barium strontium copper oxide BaSrCu4O4 (#119)
functional: PET-OMAD-S (machine-learned potential)
bulk modulus: 75 GPa

V-Mn compound V2Mn (#139)
functional: r2SCAN
remark: without LO-TO splitting
maximum zone-center phonon frequency (no LO-TO splitting): 370 1/cm

Ti-Fe-Ga compound Ti3Fe2Ga3 (#189)
functional: HSE06
cell volume per atom: 14.2 Å³ per atom

gadolinium niobium oxide GdNbO4 (#141)
functional: PBEsol
density: 5.877 g/cm³
mean distance to the closest neighbouring atom: 1.920 Å
length of lattice vector a: 7.309 Å
cell length c: 6.646 Å
average of the 4 shortest interatomic distances from the Nb site: 1.842 Å

Ti-Ag-Zn-Al compound TiAgZnAl (#47)
functional: LDA
calculated band gap: 0.00 eV

Zn7S3Te4 (#44)
functional: PBEsol
cell volume per atom: 23.9 Å³ per atom

Mg-Zn compound MgZn8 (#139)
functional: HSE06
formation energy per atom: 0.01 eV/atom

GaAlInB2N5 (#8), -0.8% equibiaxial strain in (001)
functional: r2SCAN
remark: without LO-TO splitting
maximum zone-center phonon frequency (no LO-TO splitting): 1012 1/cm

Cs2HgPo2 (#12), uniaxially strained by +1.5% along [001], zero transverse strain
functional: PBEsol
remark: doubtful
polarization-averaged long-wavelength refractive index: 2.436

Ge2S3 (R-3m)
functional: r2SCAN+rVV10
length of lattice vector a: 3.554 Å
cell length c: 26.36 Å
density: 4.172 g/cm³
mean distance to the closest neighbouring atom: 2.459 Å

calcium lead tungsten oxide CaPbWO6 (#149)
functional: HISS
calculated band gap: 3.62 eV

Hf-Au-Cu-Zn compound HfAu2CuZn2 (#12)
functional: PBEsol
cell volume per atom: 15.9 Å³ per atom

HfZrW2V4Ge4 (#107)
functional: r2SCAN
formation energy per atom: -0.36 eV/atom

barium lanthanum ruthenium oxide Ba2LaRuO6 (#148), +1% axial strain in the [11-20] direction
functional: r2SCAN
remark: not the ground state
calculated band gap: 0.98 eV

aluminum vanadium oxide AlVO4 (#63)
functional: LDA
remark: doubtful
electron band mass: 2.19 m_0

CuGa3P2Se2 (#115)
functional: r2SCAN
remark: without LO-TO splitting
maximum zone-center phonon frequency (no LO-TO splitting): 373 1/cm

magnesium mercury sulfide Mg3HgS4 (#215), (110) plane strained biaxially by +3%, remaining dimensions unchanged
functional: DD-r2SCANH+SOC
calculated minimum direct band gap: 3.373 eV

Ti-Co-Ir compound Ti3Co2Ir3 (#189)
functional: PBEsol
N(E) within ~0.2 eV of EF: 0.935 states/eV per atom

manganese copper germanide Mn2CuGe (#123)
functional: PBEsol
magnetic moment per atom: 1.24 μB/atom

Ga-In compound Ga4In (#12)
functional: PET-OMat-S (machine-learned potential)
remark: without LO-TO splitting
maximum zone-center phonon frequency (no LO-TO splitting): 188 1/cm

CaSnI4 (C2/m)
functional: LDA
formation energy per atom: -1.46 eV/atom

MgPb2SnTe3S (#6)
functional: r2SCAN+rVV10
formation energy per atom: -0.61 eV/atom

rhodium gallium germanide Rh2Ga2Ge (#164)
functional: r2SCAN
remark: without LO-TO splitting
maximum zone-center phonon frequency (no LO-TO splitting): 232 1/cm

Ga4PAsSb2 (Pmm2), +0.75% uniaxial strain along [010]
functional: B3PW91
calculated band gap: 1.05 eV

Mg2CuAu4 (I4/mmm)
functional: TM
remark: doubtful
N(E) within ~0.2 eV of EF: 0.340 states/eV per atom

CuCNSe (#160)
functional: HSEsol
calculated minimum direct band gap: 3.261 eV

Ag2CdGeS4 (#82)
functional: PET-OMat-S (machine-learned potential)
cell volume per atom: 23.7 Å³ per atom

InGeBiS (#156)
functional: rev-vdW-DF2
remark: doubtful: the gap is so narrow that the bands may be inverted
electron band mass: 0.19 m_0

strontium bismuth oxide Sr5Bi2O2 (#123)
functional: r2SCAN0
calculated band gap: 2.09 eV

Zr2SSe2Te (#8)
functional: r2SCAN+D3(BJ)-ATM
formation energy per atom: -1.52 eV/atom

cesium lithium chloride CsLi2Cl3 (#115)
functional: PBEsol
cell volume per atom: 24.6 Å³ per atom

GeSi2 (#141)
functional: r2SCAN
remark: doubtful: two programs disagree under PBEsol
κL along the c axis at 300 K: 53.01 W m-1 K-1